Simulation summary

Crystal, Space group, Case, Theory, Remark, Result
InBr3, -, sheet, DFT-PBEsol, -, hole mass (harmonic mean over directions) 0.927 m_e
TiSiO4, P2, -, LAK, doubtful, hole mass (harmonic mean over directions) 2.232 m_e
Al8P7As, #8, -, DFT (LDA), -, hole mass (harmonic mean over directions) 0.322 m_e
ZnCdSSe, #8, -, DFT (LDA), -, hole mass (harmonic mean over directions) 0.258 m_e
NbTaLiNaO6, #146, -, optB86b-vdW, -, hole mass (harmonic mean over directions) 2.295 m_e
ScAl2BN4, P3m1, -, DFT-r2SCAN, -, hole mass (harmonic mean over directions) 1.094 m_e
As2STe2, #160, at the lattice parameters of Sb2STe2, PBE+D3(BJ), -, hole mass (harmonic mean over directions) 0.392 m_e
Cd4Se3Te, Cm, +1.12% shear strain between [010] and [100], SCAN, -, hole mass (harmonic mean over directions) 0.208 m_e
GeTiO3, #148, -, MS2, -, hole mass (harmonic mean over directions) 0.599 m_e
HfZrO4 (hafnium zirconate), #7, -0.5% (001) biaxial strain, GLLB-SC, -, hole mass (harmonic mean over directions) 2.514 m_e
Li2FCl, #123, -, DFT-PBEsol, doubtful, hole mass (harmonic mean over directions) 0.933 m_e
ScPb2NbO6, Amm2, -1% biaxial strain in the (001) plane, WC, -, hole mass (harmonic mean over directions) 0.575 m_e
Ti3Sr2BaO9, #164, +1% (0001) biaxial strain, DFT-r2SCAN, -, "hole mass (harmonic mean over directions) 1.196 m_e; energy relative to the unstrained cell 2.676 meV/atom; mean in-plane stress, positive in tension 3.809 GPa"
Ge6SiO8, P63mc, -, DFT-PBEsol, doubtful, hole mass (harmonic mean over directions) 3.158 m_e
MgTeO, R3, -, PBE+D3(BJ), -, hole mass (harmonic mean over directions) 0.585 m_e
CdZnSeTe, #25, "uniaxially strained by +2% along [010], zero transverse strain", PBE+D4, -, "hole mass (harmonic mean over directions) 0.148 m_e; energy relative to the unstrained cell 2.798 meV/atom; uniaxial stress, positive in tension 1.530 GPa"